r²SCAN run on Zr4Ti7VMo4 (C2/m), dopants on mutually distant sites (remark: doubtful: the cells may differ in a second way, such as a distortion that only some of them made, so their differences needn't come from the stated change) finished: minimum V–V separation = 4.594 Å